triclinic AlGaNa$_{2}$SSe$_{3}$ [P1, No. 1], on the lattice of Cu2AlGaSSe3
functional: AM05
theoretical bandgap: 2.51 eV

cubic AsMgNi [F$\bar{4}$3m, No. 216], on the lattice of NiZnAs
functional: DFT (PBEsol)
elastic modulus C$_{44}$: 50.96 GPa
largest local magnetic moment (spin contribution): 0.000 Bohr magnetons
Poisson's ratio ν$_{H}$ in the Hill approximation: 0.335
v$_{L}$ (polycrystal): 5.838 km s⁻¹
transverse sound velocity v$_{t}$ of the polycrystalline aggregate: 2.910 km s⁻¹
Debye temperature Θ$_{D}$ from the average sound velocity: 397.2 K

orthorhombic Co$_{3}$O$_{3}$S$_{2}$Sr$_{2}$ [Pbam, No. 55]
functional: PET-OMat-S (machine-learned potential)
remark: not the ground state; without LO-TO splitting
ω$_{max}$(Γ): 504 cm⁻¹

trigonal AsCa$_{2}$I [P3m1, No. 156], +2.25% shear strain between [0001] and [1-100]
functional: DFT (r2SCAN)
theoretical bandgap: 2.27 eV

cubic B$_{12}$Zr [Fm$\bar{3}$m, No. 225], +2.4% biaxial strain in the (111) plane, other dimensions held
functional: hybrid DFT (HSE06)
density of states N(E) averaged over approximately E$_{F}$ ± 0.4 eV: 0.089 states/eV per atom
energy difference ΔE with respect to the unstrained lattice: 17.74 meV/atom
average in-plane stress (σ$_{xx}$ + σ$_{yy}$)/2 (tensile > 0): 14.65 GPa

rhombohedral CdS [R$\bar{3}$m, No. 166]
functional: HSE06+D3
incompressibility: 30 GPa
measured: CdS (greenockite, P63mc): bulk modulus = 60.7 GPa (single crystal, 298 K, adiabatic, constant electric field)

monoclinic O$_{8}$P$_{2}$TiZn [C2/m, No. 12]
functional: DFT (r2SCAN)
average Zn-site bond length (6 nearest neighbors): 2.186 Å

orthorhombic Hf$_{2}$N$_{6}$Nb$_{3}$W [Amm2, No. 38]
functional: DFT (PBEsol)
density of states N(E) averaged over approximately E$_{F}$ ± 0.4 eV: 0.318 states/eV per atom

monoclinic Ag$_{2}$Se$_{3}$Si [Cc, No. 9], at 3 GPa
functional: DFT (PBEsol)
ρ$_{calc}$: 6.277 g/cm^3
average distance from each atom to its closest neighbor: 2.359 Å
shortest Se–neighbor distance in the first coordination shell: 2.233 Å
maximum distance from Se to its first-shell neighbors: 3.491 Å
change in cell volume: -11.15 %

trigonal S$_{4}$Sn$_{3}$Te$_{4}$V [P3m1, No. 156]
functional: r²SCAN+rVV10
heat of formation: -0.38 eV/atom

trigonal Cd$_{5}$MgSe$_{2}$Te$_{4}$ [P3m1, No. 156]
functional: DFT (r2SCAN)
remark: without LO-TO splitting
ω$_{max}$(Γ): 272 cm⁻¹

rhombohedral Fe$_{2}$LuO$_{4}$ [R$\bar{3}$m, No. 166]
functional: DFT (PBEsol)
lattice parameter a: 3.428 Å
unit cell dimension c: 24.69 Å
ρ$_{calc}$: 6.952 g/cm^3
average distance from each atom to its closest neighbor: 2.001 Å
measured: a = 3.437 Å ((1,1)-type)